DFT results

LDA gives NbWMo2Se8 [P-6m2] (ε = +1.5% along [1-100], all other strain components zero) a density of states within about 0.4 eV of the Fermi level of 0.228 states/eV per atom.

LAK predicts that a two-dimensional structure of GeSe (in the GeTe lattice) has an ionization potential of 5.35 eV.